At the HISS level, orthorhombic C3 Mo1 Nb1 W1 in Amm2 shows a density of states N(E) averaged over approximately EF ± 0.2 eV of 0.377 states/eV per atom.
According to HSE06 hybrid DFT, NbWAu2 in Pmmm (on the lattice of NbWIr2) has a density of states N(E) averaged over approximately EF ± 0.2 eV of 0.649 states/eV per atom and a Fermi-surface average of vF of 4.701 10⁵ m/s.
At the DFT-LDA level, tetragonal Ge2 Ni2 Pd1 Ta1 in P4mm shows a density of states N(E) averaged over approximately EF ± 0.2 eV of 0.819 states/eV per atom and a max. atomic spin moment ms of 0.000 μ_B.
According to DFT (PBEsol), rhombohedral Ba1 In1 Pd1 Sn1 in R3m has a density of states N(E) averaged over approximately EF ± 0.2 eV of 0.514 states/eV per atom, a Fermi-surface average of vF of 5.277 10⁵ m/s, a G_VRH of 21.57 GPa, a modulus of elasticity (Hill average) of 56.74 GPa, a C11 of 91.79 GPa and a C12 of 46.10 GPa.
According to DFT (PBEsol), InGa3N3Sb in P3m1 has a density of states N(E) averaged over approximately EF ± 0.2 eV of 0.174 states/eV per atom.
According to SCAN+rVV10, BeCu2 in I4/mmm has a density of states N(E) averaged over approximately EF ± 0.2 eV of 0.247 states/eV per atom, a ħω_p (directional average) of 8.861 eV, a basal-plane Drude plasma energy ħω_p of 9.226 eV, a Drude ħω_p (c-axis component) of 8.082 eV, a product of resistivity and electron mean free path, averaged over directions of 7.024 10⁻¹⁶ Ω m² and a basal-plane resistivity scaling figure of merit (ρ0λ) of 6.465 10⁻¹⁶ Ω m².
According to HSE06 hybrid DFT, orthorhombic Ag1 In1 Zr2 in Pmmm has a density of states N(E) averaged over approximately EF ± 0.2 eV of 0.546 states/eV per atom, a Fermi-surface average of vF of 5.504 10⁵ m/s, a G_VRH of 42.93 GPa, a modulus of elasticity (Hill average) of 113.1 GPa, a Voigt-Reuss-Hill Poisson ratio ν_VRH of 0.317 and a polycrystalline P-wave velocity of 4.463 km/s.
At the revTPSS level, rocksalt CrC (-0.8% biaxial strain in the (110) plane) shows a density of states N(E) averaged over approximately EF ± 0.2 eV of 0.816 states/eV per atom, a Fermi-surface average of vF of 2.489 10⁵ m/s, a spin polarization near the Fermi level of 60.15 % and a max. atomic spin moment ms of 1.781 μ_B.